At the Boltzmann equation in r²SCAN level, Be3CoS4 in Pmn21 (temperature: 300) shows a mean width of the phonons, as a share of their frequency, at 300 K by the Boltzmann equation in r2SCAN of 0.41 % and a share of the lattice thermal conductivity that is tunnelling between modes at 300 K by the Boltzmann equation in r2SCAN of 0.39 %.
According to Boltzmann equation in r²SCAN, CoCrO3 in R-3 (temperature: 300) has a mean width of the phonons, as a share of their frequency, at 300 K by the Boltzmann equation in r2SCAN of 0.40 % and a share of the lattice thermal conductivity that is tunnelling between modes at 300 K by the Boltzmann equation in r2SCAN of 0.00 %.
At the Boltzmann equation in r²SCAN+rVV10 level, cinnabar HgTe in P3121 (temperature: 300) shows a mean width of the phonons, as a share of their frequency, at 300 K by the Boltzmann equation in r2SCAN of 9.12 %.
According to Boltzmann equation in r²SCAN, MnCN2 in P63/mmc (temperature: 300) has a mean width of the phonons, as a share of their frequency, at 300 K by the Boltzmann equation in r2SCAN of 2.30 % and a share of the lattice thermal conductivity that is tunnelling between modes at 300 K by the Boltzmann equation in r2SCAN of 5.00 %.
At the Boltzmann equation in r²SCAN+rVV10 level, ZnCoS2 in I-42d (temperature: 300) shows a mean width of the phonons, as a share of their frequency, at 300 K by the Boltzmann equation in r2SCAN of 1.24 % and a share of the lattice thermal conductivity that is tunnelling between modes at 300 K by the Boltzmann equation in r2SCAN of 0.71 %.
According to Boltzmann equation in r²SCAN, Cr2ZrVO6 in R3 (temperature: 300) has a mean width of the phonons, as a share of their frequency, at 300 K by the Boltzmann equation in r2SCAN of 1.03 % and a share of the lattice thermal conductivity that is tunnelling between modes at 300 K by the Boltzmann equation in r2SCAN of 1.42 %.
According to Boltzmann equation in r²SCAN, CuAlO2 in Pna21 has a mean width of the phonons, as a share of their frequency, at 300 K by the Boltzmann equation in r2SCAN of 11.20 %.
At the Boltzmann equation in r²SCAN+rVV10 level, Cu9Sc5Se12 in Pm shows a mean width of the phonons, as a share of their frequency, at 300 K by the Boltzmann equation in r2SCAN of 8.15 %.
According to Boltzmann equation in r²SCAN, GdAlO3 perovskite (temperature: 300) has a mean width of the phonons, as a share of their frequency, at 300 K by the Boltzmann equation in r2SCAN of 1.77 % and a share of the lattice thermal conductivity that is tunnelling between modes at 300 K by the Boltzmann equation in r2SCAN of 6.39 %.
According to Boltzmann equation in r²SCAN, Ag2HgGeS4 in I-42m (temperature: 300) has a mean width of the phonons, as a share of their frequency, at 300 K by the Boltzmann equation in r2SCAN of 9.26 %.
At the Boltzmann equation in r²SCAN level, Gd3O3N in R3m (temperature: 300) shows a mean width of the phonons, as a share of their frequency, at 300 K by the Boltzmann equation in r2SCAN of 2.71 % and a share of the lattice thermal conductivity that is tunnelling between modes at 300 K by the Boltzmann equation in r2SCAN of 6.26 %.
At the Boltzmann equation in r²SCAN+rVV10 level, Ag2ZnGeTe4 in P3m1 shows a mean width of the phonons, as a share of their frequency, at 300 K by the Boltzmann equation in r2SCAN of 8.92 %.
According to Boltzmann equation in r²SCAN, KNa8V3O3S9 in Cc (temperature: 300) has a mean width of the phonons, as a share of their frequency, at 300 K by the Boltzmann equation in r2SCAN of 8.10 %.
According to Boltzmann equation in r²SCAN, Mg2VO3 in P-3m1 (temperature: 300) has a mean width of the phonons, as a share of their frequency, at 300 K by the Boltzmann equation in r2SCAN of 0.64 % and a share of the lattice thermal conductivity that is tunnelling between modes at 300 K by the Boltzmann equation in r2SCAN of 0.95 %.
According to Boltzmann equation in r²SCAN, Cr4Al in R-3m (temperature: 300) has a mean width of the phonons, as a share of their frequency, at 300 K by the Boltzmann equation in r2SCAN of 0.10 % and a share of the lattice thermal conductivity that is tunnelling between modes at 300 K by the Boltzmann equation in r2SCAN of 0.00 %.
At the Boltzmann equation in r²SCAN level, K3Na2AlGe2S8 in P-1 (temperature: 300) shows a mean width of the phonons, as a share of their frequency, at 300 K by the Boltzmann equation in r2SCAN of 8.49 %.
According to Boltzmann equation in r²SCAN+rVV10, BaAg2S2 in Pnma (temperature: 300) has a mean width of the phonons, as a share of their frequency, at 300 K by the Boltzmann equation in r2SCAN of 8.89 %.
According to Boltzmann equation in r²SCAN, ZnGe5As2 in P-4m2 (temperature: 300) has a mean width of the phonons, as a share of their frequency, at 300 K by the Boltzmann equation in r2SCAN of 0.57 % and a share of the lattice thermal conductivity that is tunnelling between modes at 300 K by the Boltzmann equation in r2SCAN of 1.41 %.
According to Boltzmann equation in r²SCAN, LuV(BO3)2 in R-3 (temperature: 300) has a mean width of the phonons, as a share of their frequency, at 300 K by the Boltzmann equation in r2SCAN of 1.35 % and a share of the lattice thermal conductivity that is tunnelling between modes at 300 K by the Boltzmann equation in r2SCAN of 3.14 %.
At the Boltzmann equation in r²SCAN level, Na2S7 in Pbcn (temperature: 300) (remark: relaxed again to an a axis 7% shorter than its try's) shows a mean width of the phonons, as a share of their frequency, at 300 K by the Boltzmann equation in r2SCAN of 10.12 %.
At the Boltzmann equation in r²SCAN+rVV10 level, CuAgAsP3 in P21/c shows a mean width of the phonons, as a share of their frequency, at 300 K by the Boltzmann equation in r2SCAN of 9.20 %.
At the Boltzmann equation in r²SCAN level, KSrI3 in R3c (temperature: 300) shows a mean width of the phonons, as a share of their frequency, at 300 K by the Boltzmann equation in r2SCAN of 7.80 %.
At the Boltzmann equation in r²SCAN level, β-KSiH3 in Pnma (temperature: 300) shows a mean width of the phonons, as a share of their frequency, at 300 K by the Boltzmann equation in r2SCAN of 8.30 %.
At the Boltzmann equation in r²SCAN level, Cs3VO4 in Pnma (temperature: 300) shows a mean width of the phonons, as a share of their frequency, at 300 K by the Boltzmann equation in r2SCAN of 13.93 %.
According to Boltzmann equation in r²SCAN, rock salt BaO in Fm-3m (temperature: 300) has a mean width of the phonons, as a share of their frequency, at 300 K by the Boltzmann equation in r2SCAN of 9.85 %.
According to Boltzmann equation in r²SCAN+rVV10, VS in P63/mmc (temperature: 300) has a mean width of the phonons, as a share of their frequency, at 300 K by the Boltzmann equation in r2SCAN of 0.79 % and a share of the lattice thermal conductivity that is tunnelling between modes at 300 K by the Boltzmann equation in r2SCAN of 0.50 %.
According to Boltzmann equation in r²SCAN, PbWO4 in I41/amd (temperature: 300) has a mean width of the phonons, as a share of their frequency, at 300 K by the Boltzmann equation in r2SCAN of 14.33 %.
According to Boltzmann equation in r²SCAN+rVV10, ordered K1.5Na0.5MgSiO4 in Pca21 (temperature: 300) has a mean width of the phonons, as a share of their frequency, at 300 K by the Boltzmann equation in r2SCAN of 6.40 % and a share of the lattice thermal conductivity that is tunnelling between modes at 300 K by the Boltzmann equation in r2SCAN of 76.00 %.
At the Boltzmann equation in r²SCAN+rVV10 level, SnAs in P63/mmc (temperature: 300) shows a mean width of the phonons, as a share of their frequency, at 300 K by the Boltzmann equation in r2SCAN of 0.59 % and a share of the lattice thermal conductivity that is tunnelling between modes at 300 K by the Boltzmann equation in r2SCAN of 0.15 %.
According to Boltzmann equation in r²SCAN, ScCr(BO3)2 in R-3 (temperature: 300) has a mean width of the phonons, as a share of their frequency, at 300 K by the Boltzmann equation in r2SCAN of 0.70 % and a share of the lattice thermal conductivity that is tunnelling between modes at 300 K by the Boltzmann equation in r2SCAN of 1.29 %.
According to Boltzmann equation in r²SCAN+rVV10, SrGd2ThAs4 in P2/c (temperature: 300) has a mean width of the phonons, as a share of their frequency, at 300 K by the Boltzmann equation in r2SCAN of 0.54 % and a share of the lattice thermal conductivity that is tunnelling between modes at 300 K by the Boltzmann equation in r2SCAN of 2.51 %.
At the Boltzmann equation in r²SCAN level, rutile-type MnF2 (temperature: 300) shows a mean width of the phonons, as a share of their frequency, at 300 K by the Boltzmann equation in r2SCAN of 3.59 % and a share of the lattice thermal conductivity that is tunnelling between modes at 300 K by the Boltzmann equation in r2SCAN of 5.50 %.